DFT results

1. MgCd2Se3 in I-4m2, #119: MACE-MPA-0 (machine-learned potential) volume 29.2 Å³ per atom
2. Li2SeO in P63mc: DFT-LDA density of states within about 0.2 eV of the Fermi level 0.236 states/eV per atom
3. BiSb3Te6, two-dimensional crystal, in-plane strain: +1%, biaxial: GGA-PBEsol (remark: doubtful: the k-points may have missed a band edge, or a crossing of bands) ionization potential 5.11 eV
4. Au5FBr4 in I4/mmm, #139: GGA-PBE volume 24.6 Å³ per atom
5. Ta5NbC6 in P-3m1: WC density of states within about 0.4 eV of the Fermi level 0.329 states/eV per atom
6. 4H-zinc monosulfide in P63mc, #186, +1.5% biaxial strain parallel to (0001): GW (G0W0@PBE) calculated smallest direct gap 3.201 eV [experimental value: unstrained ZnS (4H, P63mc): band gap 3.85 eV]
7. GeSi2O6 in C222, -1.5% uniaxial strain along [001]: DFT-LDA volume 14.5 Å³ per atom
8. ordered Sn0.25Si0.25Ge0.5 in P3m1, #156, +2.4% axial strain in the [11-20] direction: GFN1-xTB (tight binding) energy relative to the unstrained cell 3.291 meV/atom, uniaxial stress, positive in tension 1.560 GPa
9. 2H-WSe2 in P63/mmc, -4.5% uniaxial strain along [0001], other dimensions held: GFN1-xTB (tight binding) energy relative to the unstrained cell 12.54 meV/atom, uniaxial stress, positive in tension -5.572 GPa
10. KVSe2 in R3m, #160: GGA-PBE calculated band gap 0.00 eV
11. ordered AlP0.5As0.5 in R3m, #160, +1.5% biaxial strain parallel to (11-20): GGA-PBEsol strain normal to the (11-20) plane -0.906 %
12. Y2MnFeO6 in P4/mmm, #123, at the lattice parameters of La2MnFeO6: GGA-PBE net moment 0.65 μB per atom
13. AlNbO4 in Cmmm: HSE06@PBE calculated band gap 3.39 eV
14. beta-trisilicon tetranitride, pressure: 4 GPa, input structure: P63/m: GGA-PBEsol density 3.227 g/cm³, mean distance to the nearest neighbour 1.728 Å, shortest distance from Si to another atom 1.725 Å [experimental value: Si3N4 (β, P63/m) at ambient pressure: density 3.1 g/cm³ (ceramic, hot-pressed)]
15. Cu2GeSnO4 in P4mm, #99: vdW-DF-C09 energy of formation -0.98 eV per atom
16. CaZrSn2Si2 in Imm2: GGA-PBEsol (remark: doubtful: it includes the strain energy of another functional's geometry) energy of formation -0.20 eV per atom